First-principles data

Zr4MoIn3 (No. 123), neutral point defect V_Zr (12-fold site), 32-atom cell, from the pure elements
functional: OFR2
remark: doubtful: it includes the strain energy of another functional's geometry
defect formation energy: 1.09 eV

Cd5Zn2Se3Te4 (No. 160), neutral point defect V_Zn (next to 1 Se and 3 Te), 42-atom cell, from the pure elements
functional: DFT-PBEsol
defect formation energy: 2.54 eV